According to transition-state theory on rev-vdW-DF2//r²SCAN+rVV10 (no better than guessing on published processes), the initial uptake of tricarbonyl(trimethylenemethane)ruthenium after the inhibitor CF3COOH (100 Pa; a full layer wherever it stays) on bare Ru(0001) versus methylated amorphous SiO2 (a model of SiOCH), with 2.8 Si-CH3 and 1.4 OH per nm² (10 Pa precursor partial pressure) (remark: this method missed its lab check on sticking probabilities; first steps on ideal surfaces, not a film's selectivity; one patch of a glass that a learned potential made; the slab may have a lower form; this approach missed its lab check on selectivity) has a log10 of the uptake rate on Ru(0001) over that on SiOCH (150 °C) of -30.3.